Simulation summary

With TASK, we obtain for Rb4STe [R-3m] (remark: doubtful) a hole mass (harmonic mean over directions) of 3.638 m_e. With PET-OMat-S (machine-learned potential), we obtain for Be1 Hg3 Se2 Te2 [Pmm2] a shear modulus (Hill average) of 16.37 GPa, a Young's modulus (Hill average) of 43.36 GPa, a Poisson's ratio (Hill average) of 0.325, a longitudinal speed of sound in a polycrystal of 2.972 km/s, a transverse speed of sound in a polycrystal of 1.514 km/s and an elastic Debye temperature of 163.0 K. With PBEsol, we obtain for ordered Sn0.25Si0.75 [R3m] a volume of 23 Å³/atom. Calculations on Au2 Ni1 O2 Se2 Sr2 [I4/mmm] with PET-OMat-S (machine-learned potential) (remark: without LO-TO splitting) yield a highest zone-center phonon frequency of 437 cm-1.